First-principles data

| Crystal | Space group | System | Functional | Remark | Result |
|---|---|---|---|---|---|
| hafnium silicate | I4_1/amd | Sn replacing Hf, net spin 1 μB at charge -1 and 0 μB at charge -2 | HISS | one charge is never the lowest (negative U); such values missed their lab check | photon energy of vertical emission on electron capture at charge -1, if radiative 0.99 eV; optical ionization energy (vertical) for electron detrapping from charge -2 3.82 eV; E_em for hole capture at q = -2 (vertical, if radiative) 4.38 eV; vertical photoionization energy for hole emission from charge state -1 7.21 eV |
| MgZn3Se4 | P-43m | Pd at an interstitial site, an ordered alloy | r2SCAN meta-GGA | - | distance between Pd and its nearest neighbor Zn in the +1 charge state 2.62 angstrom |
| zinc blende ZnO with Sn on 2.08% of the cation sites and compensating vacancies on 2.08% of the cation sites | - | stress-free, one quasi-random Zn46SnO48 cell | HSE06 on r2SCAN+rVV10 geometries | not checked against measurements | ΔE relative to wurtzite 32.5 meV per formula unit |
| a-InGaZnO (In:Ga:Zn = 5:1:3) | - | O atom (bonded to 1 In, 1 Ga and 1 Zn; 2.74 Å from the defect) at an O vacancy holding one H (charge -1; as H on metal; the missing O was bonded to 1 In, 1 Ga and 1 Zn; nearest metals Zn at 1.5 Å, In at 2.1 Å, Ga at 2.5 Å, Zn at 3.3 Å and Zn at 3.4 Å) | HSE06 on r2SCAN geometries | such values missed their lab check; a learned potential made the glass; it may ionize in a larger cell; metals trap two of the electrons, and in HSE06 such forms are almost never as stable as charge +1 | ¹⁷O quadrupolar coupling constant C_Q 4.72 MHz |
| inward diffusion of O at the Si/Ti-terminated Ti5Si3(0001) surface | - | the most weakly bound atom of an adsorbed layer of 4.2 O atoms/nm² (2 per cell), with the others left on the surface, from its most stable site up to 2.15 Å deep to that 2.15 to 4.3 Å deep | BEEF-vdW + harmonic transition-state theory on rescaled rev-vdW-DF2 geometries and vibrations | not checked against measurements | log10 of the rate coefficient in 1/s at 200 °C -8.8; log10 of the rate coefficient in 1/s at 300 °C -5.0; log10 of the rate coefficient in 1/s at 400 °C -2.3 |
| reactant complex of the gas-phase protolysis TaH2Cp2(OH) + H2O → TaHCp2(OH)2 + H2 | - | singlet | ωB97X-D3(BJ) | - | Ta–H separation for the bond that undergoes scission in the reaction 1.77 angstrom; bond order (Mayer) of the Ta–H bond broken on going from reactants to products 0.94; H–O separation for the bond that undergoes scission in the reaction 0.99 angstrom; bond order (Mayer) of the H–O bond broken on going from reactants to products 0.96; r(Ta–O) for the bond made in the reaction 3.72 angstrom; Mayer bond order (MBO) of the Ta–O bond created during the reaction 0.05 |
| Ir(111) with one fcc-bound O atom per four top-layer Ir atoms (2×2 periodicity) | - | In atom (bonded to 3 Cl, and to 3 Ir of the surface) of intact adsorbed InCl3, coverage 0.98 per nm² | r2SCAN ΔSCF on r2SCAN+rVV10 geometries | its lab check passed, but had no case like this; partly dissociated, with a bond stretched by over 18%; its calibration, in a metal, may not carry over | binding energy of the In 3d5/2 photoemission line (zero at the Fermi level, calibrated using one measured line) 444.16 eV |
| a-InGaZnO (In:Ga:Zn = 4:2:3) | - | metal with a share of the trapped electrons at an O vacancy holding one H (charge -1; with two electrons trapped on metals) | HSE06 on r2SCAN geometries | such values missed their lab check; a learned potential made the glass; most sites may ionize in a larger cell; some sites include a lasting rearrangement of the glass; most sites are probably less stable than at charge +1 | site-averaged magnitude of the ⁷¹Ga NMR quadrupolar coupling C_Q (5 such Ga sites) 23.5 MHz; smallest magnitude of the ⁷¹Ga quadrupole coupling constant C_Q over 5 sites where the metal is Ga 16.4 MHz; ⁷¹Ga nuclear quadrupole coupling constant C_Q (largest absolute value, 5 sites with Ga in that position) 34.3 MHz; standard deviation (1σ) of the magnitude of the ⁷¹Ga quadrupolar coupling constant C_Q over 5 sites where that atom is Ga 7.9 MHz |
| monoclinic hafnium oxide | - | Si–Cu complex (Si_Hf–Cu_i), charge 0, spin 1/2, about C1 symmetry, nucleus: Hf with 7 O at 2.04 to 2.24 Å, 5.13 Å from the atom with the most spin | PBEsol on HSE06 geometries | - | Voronoi spin population of the atom 0.007 electrons |
| α-cristobalite SiO2(101) with 4.9 F per nm² | - | C atom (bonded to 2 H, N and C; C-N 1.46 Å, C-C 1.53 Å; one of 3 alike) of intact adsorbed Hf(NEtMe)4, coverage 0.61 per nm² | r2SCAN ΔSCF on r2SCAN+rVV10 geometries | its lab check passed, but had no case like this | C 1s binding energy (referenced to the vacuum level of the adsorbate-free surface, calibrated to one measured line) 291.33 eV |
| an O vacancy near the interface of Al2O3 on In-terminated InAs(001) | - | 3.2 Å into the amorphous Al2O3 from interface 2, the lower cation-terminated (001) face of InAs against Al2O3, at a site bonded to 3 Al | r2SCAN meta-GGA | one site in one model; includes a wider rearrangement of the stack; a nearby site is lower; a lower state of another sort isn't counted; a lower structure may be missing; the same calculation in HSE06 missed its lab check | defect effective U parameter centered on charge state +1 -2.58 eV |
| cluster of 3 Co atoms on the bare GaN(10-10) surface | - | lowest form found, unreacted with the surface | rev-vdW-DF2 | the same calculation in r2SCAN+rVV10 missed its lab check; the intact adatom is only metastable; a much lower form may have been missed | cluster binding energy per atom vs. separated adatoms on the surface (positive = bound) 0.85 eV; detachment energy of one atom to an isolated adatom 1.07 eV |
| clean Al(111) | - | ordered monolayer of the alkyne C10H18 (R-C≡CH → RCC* + ½ H2, R = octyl), 3.63 molecules per nm², 1 per cell | optB88-vdW on rev-vdW-DF2 geometries | not checked against measurements; noisy by about 0.05 eV | φ (uncoated substrate) 4.22 eV |
| aluminum nitride | - | Mg–Y complex (Mg_Al–Y_Al), charge +1, spin 1, about C1 symmetry, nucleus: Al with 4 N at 1.86 to 1.90 Å, 3.66 Å from the atom with the most spin | PBEsol on HSE06 geometries | the isotropic part lacks core polarization | isotropic component of the aluminum-27 hyperfine interaction -8.54 MHz; ²⁷Al dipolar hyperfine coupling b (A_∥ = a_iso + 2b) 0.21 MHz |
| zinc-blende SiGe | F-43m | interstitial F next to interstitial O, an ordered alloy, charge 0, spin 1/2, about Cs symmetry, nucleus: Si with 1 O at 1.62 Å, 1 F at 1.69 Å and 2 Ge at 2.37 Å, 2.85 Å from the atom with the most spin | DD-PBE0 on HSE06 geometries | this charge is never the stable one; sensitive to the k-mesh | Voronoi spin population of the atom 0.073 electrons |
| F-decorated O vacancy near the interface of amorphous Al2O3 on amorphous InGaZnO4 | - | 6.4 Å into the amorphous InGaZnO4 from interface 1 | r2SCAN meta-GGA | one site in one model; the defect moves or rebonds away from this site; a lower structure may be missing; not checked against measurements | E_b(F) referenced to F interstitial 6.3 Å inside a-InGaZnO4, bound > 0, E_F = E_V of a-InGaZnO4 0.45 eV |